DFT results

crystal & space group & theory & result \\
\hline
hexagonal FeCo$_7$ & P$\bar{6}$m2 & r2SCAN & magnetisation μ0M in r2SCAN 2.04 T; self-consistent anisotropy field in r2SCAN -3.4 T; self-consistent bound on the energy product in r2SCAN 0 kJ/m³; self-consistent magnetic hardness κ in r2SCAN 0.00 \\
tetragonal NiSe & P4/nmm & r2SCAN & magnetisation μ0M in r2SCAN 0.00 T \\
tetragonal FeCoPt$_2$ & P4/mmm & r2SCAN & magnetisation μ0M in r2SCAN 1.27 T; self-consistent anisotropy field in r2SCAN 15.3 T; self-consistent bound on the energy product in r2SCAN 321 kJ/m³; self-consistent magnetic hardness κ in r2SCAN 2.45 \\
Ta4MnFe & P4/nmm & r2SCAN & magnetisation μ0M in r2SCAN 0.00 T \\
tetragonal Co$_3$Ir$_4$Sb & P4/mmm & r2SCAN & magnetisation μ0M in r2SCAN 0.36 T; self-consistent anisotropy field in r2SCAN 24.2 T; self-consistent bound on the energy product in r2SCAN 25 kJ/m³; self-consistent magnetic hardness κ in r2SCAN 5.81 \\
hexagonal Hf$_2$FeAl$_3$ & P6$_3$/mmc & r2SCAN & magnetisation μ0M in r2SCAN 0.00 T \\
tetragonal MnFeAl$_2$ & I4/mmm & r2SCAN & magnetisation μ0M in r2SCAN 0.00 T \\
Mn5Ir2Ga & P-4m2 & r2SCAN & magnetisation μ0M in r2SCAN 0.44 T; self-consistent anisotropy field in r2SCAN 49.1 T; self-consistent bound on the energy product in r2SCAN 38 kJ/m³; self-consistent magnetic hardness κ in r2SCAN 7.47 \\
tetragonal MnCuPo$_2$ & P4/nmm & r2SCAN & magnetisation μ0M in r2SCAN 0.00 T \\
tetragonal MnCr$_2$VTe$_6$ & I4$_1$/amd & r2SCAN & magnetisation μ0M in r2SCAN 0.50 T \\
hexagonal La$_3$Co$_{14}$Ir & P$\bar{6}$2m & r2SCAN & magnetisation μ0M in r2SCAN 0.99 T; self-consistent anisotropy field in r2SCAN 8.0 T; self-consistent bound on the energy product in r2SCAN 193 kJ/m³; self-consistent magnetic hardness κ in r2SCAN 2.01 \\